Computed values

reaction Rh(Me-amd)(CO)2* → Rh(Me-amd)(CO)* + CO* on Rh(111) precovered with 1.9 Me-amd per nm², 1.57 nm² cell, Me-amd: N,N'-dimethylacetamidinate
functional: rev-vdW-DF2
transition-state Rh–C bond length for the bond being broken: 2.73 Å
ν‡ (magnitude of the imaginary frequency, fixed slab): 167 cm⁻¹
net charge on the adsorbate at the saddle point (Bader partitioning): -0.43 e
ZPE correction to E_a,fwd: -0.01 eV